Calculated properties

| compound | symmetry | theory | lowest optical phonon at the zone centre (negative if imaginary) [cm⁻¹] |
|---|---|---|---|
| Be2CdHgS4 | I-4 | HSE06 | 62.42 |
| FGdS | #129 | SevenNet-l3i5+D3(BJ) (machine-learned potential) | 80.14 |